DFT results

r2SCAN gives delafossite CuRhO2 (space group R-3m) a static dielectric constant κ of 11.3. HSE06 + spin-orbit coupling gives holes in Bi3FSr5 (space group No. 140) a Seebeck coefficient at 600 K and a carrier concentration of 1e+18 cm⁻³ of 44 uV/K, a Seebeck coefficient at 600 K and a carrier concentration of 1e+19 cm⁻³ of 155 uV/K and a Seebeck coefficient at 600 K and a carrier concentration of 1e+20 cm⁻³ of 88 uV/K. r2SCAN gives Cu3S2Se2Ta (space group No. 35) a calculated electronic band gap of 1.88 eV. r2SCAN gives xenotime-type lutetium orthoarsenate (600 K) a phonon frequency below which 50% of the heat is carried for a grain size of 100 nm of 76 1/cm and a phonon frequency below which 90% of the heat is carried for a grain size of 100 nm of 266 1/cm.